| Crystal | Space group | Method | Remark | Formation energy [eV/atom] | measured |
|---|---|---|---|---|---|
| vanadium carbide (V4C3) | Cmmm | SCAN+rVV10 | - | -0.60 | - |
| magnesium calcium zinc oxide (MgCaZn3O5) | Imm2 | PBEsol | - | -1.94 | - |
| PbTiF6 | Fm-3m | vdW-DF-cx | - | -3.13 | - |
| iridium palladium nickel silicide (IrPdNi2Si2) | P4mm | SevenNet-l3i5 (machine-learned potential) | - | -0.61 | - |
| Al4S3Te | Cm | PET-MAD-S 1.6+D3(BJ) (machine-learned potential) | - | -0.86 | - |
| intermetallic Au2Pd | I4/mmm | PBEsol | - | -0.06 | - |
| Mg3NBi | Pm-3m | r2SCAN | - | -0.63 | - |
| S4Se2Zr3 | P31m | LDA | - | -1.59 | - |
| intermetallic TaCu2In | Fm-3m | PBEsol | - | 0.19 | - |
| intermetallic WTiRu6 | P-6m2 | HSE06 | - | -0.16 | - |
| calcium aluminum tantalum oxide (Ca2AlTaO6) | Fm-3m | PBEsol | - | -3.11 | - |
| titanium niobium carbide (Ti2Nb2C3) | I4/mmm | PET-OMat-S (machine-learned potential) | - | -0.67 | - |
| CdClLiSe | R3m | r2SCAN | - | -1.31 | - |
| Ba6Sn2PbGe3 | C2 | HSE06 | - | -0.69 | - |
| lithium mercury nitride (Li4HgN2) | R-3m | SevenNet-0 (machine-learned potential) | - | -0.26 | - |
| hafnium niobium carbide (Hf3NbC4) | Cmmm | LDA | - | -0.96 | - |
| GeNbP | P4/nmm | PBEsol | - | -0.61 | - |
| AsBiLa4PSb | P2/m | r2SCAN | - | -1.60 | - |
| tantalum tungsten molybdenum silicide (TaWMoSi6) | Fmm2 | r2SCAN | - | -0.37 | - |
| chalcopyrite silver gallium disulfide | I-42d | r2SCAN | - | -0.65 | formation enthalpy = -302.8 kJ/mol (298 K, EMF) |
| Ca2In4O7S | R3m | SevenNet-0+D3(BJ) (machine-learned potential) | - | -1.95 | - |
| barium scandium tin oxide (Ba2ScSnO6) | Fm-3m | HSE06 | doubtful: it includes the strain energy of another functional's geometry | -2.52 | - |
| AlAuIn2P2Sb2 | P1 | HSE06 | doubtful: it includes the strain energy of another functional's geometry | -0.18 | - |
| GeIr2LaSi | I4mm | PET-OMat-S (machine-learned potential) | - | -0.92 | - |